crystal; space group; functional; formation energy per atom [eV/atom]
KCu2VS4; Ama2, no. 40; DFT-PBE; -0.84